{"compound": "Pt2In", "space_group": "I4/mmm", "system": "at 15 GPa", "method": "PET-MAD-S 1.6 (machine-learned potential)", "enthalpy relative to the P63/mmc structure [meV/atom]": 73.88}